First-principles data

NiSi in Pnma, Ga_Si–O_Ni pair with O off-center, MnP type structure, 96-site supercell, 1.96 Å apart, on lattice sites 2.36 Å apart, sharing no host neighbours, O beside 2 Si by PBEsol on rescaled r2SCAN geometries (remark: not checked against measurements; may include binding to the vacancy beside O) -> binding energy (positive if they attract) -0.234 eV
Nb in Im3̄m, Ti_Nb-O_i pair, 108-site supercell, 1.95 Å apart, sharing 4 host neighbours, O beside 5 Nb by PBEsol on rescaled r2SCAN geometries (remark: not checked against measurements) -> binding energy (positive if they attract) 0.541 eV
Mo in Im3̄m, Si_Mo-C_i pair, 108-site supercell, 3.54 Å apart, sharing 2 host neighbours, C beside 6 Mo by PBEsol on rescaled r2SCAN geometries (remark: not checked against measurements; the interaction reaches far, so further shells and periodic images may matter) -> binding energy (positive if they attract) 0.102 eV
single Y atom on free-standing ML 1T-PtS₂ with a top-bottom S vacancy pair at the shortest possible separation by rev-vdW-DF2 on r2SCAN+rVV10 geometries (remark: the same calculation in r2SCAN+rVV10 missed its lab check; the empty opening is metastable; a lower state that displaces an atom of the sheet isn't counted) -> binding energy (at its deepest site, against the free atom, positive if bound) 7.14 eV, energy relative to an adatom on the pristine sheet (at its deepest site) -2.63 eV
single Cr atom on free-standing ML 1T-SnS₂ with a top-bottom S vacancy pair at the shortest possible separation by rev-vdW-DF2 on r2SCAN+rVV10 geometries (remark: the same calculation in r2SCAN+rVV10 missed its lab check; a lower state that displaces an atom of the sheet isn't counted) -> binding energy (at its deepest site, against the free atom, positive if bound) 3.70 eV, energy relative to an adatom on the pristine sheet (at its deepest site) -0.10 eV
one Cd atom on free-standing monolayer 1H-WS2 with two neighbouring S vacancies in the upper face by r2SCAN+rVV10 (remark: this method missed its lab check) -> binding energy (at its deepest site, against the free atom, positive if bound) 0.37 eV, energy relative to the free atom (at the transition state for passing through) 5.23 eV, energy relative to bulk Cd (at its deepest site) 0.96 eV, energy relative to bulk Cd (at the transition state for passing through) 6.56 eV, energy relative to an adatom on the pristine sheet (at its deepest site) -0.15 eV, energy relative to an adatom on the pristine sheet (at the transition state for passing through) 5.44 eV
one Br atom on free-standing pristine monolayer 1H-WSe2 by HSE06-D3(BJ) on r2SCAN+rVV10 geometries (remark: barely checked against measurements) -> binding energy (at its deepest site, against the free atom, positive if bound) 0.85 eV, energy relative to ½ Br2 (at its deepest site) 0.30 eV
Cu in Fm-3m, Ni-Cl pair (Ni on Cu's site and Cl on Cu's site), 108-site supercell by r2SCAN meta-GGA (remark: this method missed its lab check on indium's pairs in Cu and Ag) -> binding energy (of the most stable configuration found, positive if they attract) 0.026 eV